| Compound | Case | Functional | Remark | Thermodynamic transition level ε(+3/+1) relative to the valence band maximum of amorphous ZrO2 [eV] |
|---|---|---|---|---|
| defect complex of an oxygen vacancy and an added fluorine atom near the a-ZrO2/a-Al2O3 heterointerface | z = 0.1 Å into amorphous Al2O3, with z = 0 at interface 1 | HSE | one site in one model; the glass itself may hold the carrier; the defect moves or rebonds away from this site; includes a wider rearrangement of the stack; involves a charge at which the stack's own anions bond to each other; this method missed its lab check | 0.62 |